PBEsol on HSE06 geometries predicts that a vacancy of Ga in wurtzite GaN (space group P63mc) (charge 0, spin 3/2, about C3v symmetry, nucleus: Ga with 4 N at 1.92 to 1.95 Å, 1.92 Å from the atom with the most spin, mean of 3 alike) (remark: the isotropic part lacks core polarization) has an isotropic ⁶⁹Ga hyperfine coupling a of -25.8 MHz and an axial ⁶⁹Ga hyperfine coupling b (A∥ = a + 2b) of 1.11 MHz.
DD-PBE0 on HSE06 geometries predicts that a substitutional Mn impurity at the Ga site in beta-Ga₂O₃ (charge +1, spin 3/2, on the Ga site with 6 O at a mean 2.00 Å, about Cs symmetry, nucleus: Ga with 6 O at 1.92 to 2.13 Å, 3.06 Å from the atom with the most spin, mean of 2 alike) (remark: the isotropic part lacks core polarization) has an isotropic ⁶⁹Ga hyperfine coupling a of 17.6 MHz and an axial ⁶⁹Ga hyperfine coupling b (A∥ = a + 2b) of 1.18 MHz.